Computed values

| Compound | Space group | System | Theory | Remark | Volume per atom [Å^3/atom] |
|---|---|---|---|---|---|
| VS2H | R3m | - | r²SCAN+D3(BJ) | - | 13.1 |
| Ni3In4Sn | P4mm, No. 99 | under uniaxial strain of +2.25% in the [110] direction | PBEsol | - | 17.9 |
| Ga4SiC4 | P6_3mc, No. 186 | biaxially strained by +0.75% in the (0001) plane | r2SCAN | - | 12.1 |
| NaLi3ZrSe2S2 | Cmm2, No. 35 | - | vdW-DF-cx | - | 26.6 |
| NbFeAs | P-62m, No. 189 | - | LDA | not the ground state | 13.4 |
| RbMoTeO6 | P-31m, No. 162 | - | r2SCAN | - | 17.0 |
| Zr2OsCo | R-3m, No. 166 | - | PBEsol | not the ground state | 16.5 |
| La4Ni8CuAgSb6 | I-42m, No. 121 | - | SevenNet-0 (machine-learned potential) | - | 19.6 |
| Hf2Rh3 | I4/mmm | - | PBEsol | - | 16.2 |
| Nb4Al3 | I4/mmm, No. 139 | - | r2SCAN | - | 17.4 |
| YNiLi | Pmma, No. 51 | - | PBEsol | - | 20.3 |
| Hf2TaSnS8 | P3m1, No. 156 | - | rVV10 | - | 22.2 |
| Co5Pd | P-3m1, No. 164 | - | N12 | - | 11.3 |
| TiPdPt6 | C2/m, No. 12 | - | EAM (force field) | - | 15.2 |
| Ga4NP2As | P3m1, No. 156 | - | PET-MAD-S 1.6 (machine-learned potential) | - | 18.5 |
| hexachlorobenzene (C6Cl6) | - | - | r²SCAN+D4 | - | 19.0 |